First-principles data

crystal; symmetry; system; method; remark; spin population summed over all Fe atoms [electrons]; spin population summed over all Ga atoms [electrons]; spin population summed over all Li atoms [electrons]; spin population summed over all N atoms [electrons]
wurtzite GaN; P63mc; Fe on Ga's site next to Li on Ga's site, charge -1, spin 3, about Cs symmetry; r²SCAN on HSE06 geometries; "a state with opposed spins is lower; not HSE06's ground state"; 3.97; 0.11; 0.03; 1.89